crystal & system & theory & remark & ¹⁷O QCC (C_Q) [MHz] \\
\hline
low-density non-crystalline InGaZnO4 (mass density 4.75 g/cm³) & O atom (bonded to 3 Ga at 1.85 to 1.93 Å), defect-free, quenched sample 2 & HSE06 on r2SCAN geometries & such values missed their lab check; a learned potential made the glass & 5.31 \\